First-principles data

Cs6PdSb2 in R-3m | r²SCAN+rVV10 | nearest neighbours (Pd–Sb): 2.69 Å | nearest neighbours (Cs–Sb): 3.70 Å | nearest neighbours (Cs–Pd): 3.79 Å
In2GaAlS6 in C2/c, No. 15 | r²SCAN | nearest neighbours (Al–S): 2.26 Å | nearest neighbours (Ga–S): 2.27 Å | nearest neighbours (In–S): 2.57 Å
RbLi2TeCl in I4mm | r²SCAN+rVV10 | nearest neighbours (Li–Cl): 2.57 Å | nearest neighbours (Li–Te): 2.66 Å | nearest neighbours (Rb–Te): 3.69 Å
WPt5 in Cmmm, No. 65 | r²SCAN | nearest neighbours (W–Pt): 2.70 Å | nearest neighbours (Pt–Pt): 2.72 Å
CuCoTeO6 in Pc, No. 7 | r²SCAN+U | nearest neighbours (Co–O): 1.90 Å | nearest neighbours (Te–O): 1.92 Å | nearest neighbours (Cu–O): 1.94 Å
Hf3AgC in Cmcm, No. 63 | r²SCAN | nearest neighbours (Hf–C): 2.26 Å | nearest neighbours (Hf–Ag): 2.86 Å
Pd3Pt2Ga2 in C2/m, No. 12 | r²SCAN | nearest neighbours (Pt–Ga): 2.56 Å | nearest neighbours (Pd–Ga): 2.58 Å
MgMo2Ir3 in P4/mmm, No. 123 | r²SCAN | nearest neighbours (Mo–Ir): 2.67 Å | nearest neighbours (Mg–Ir): 2.76 Å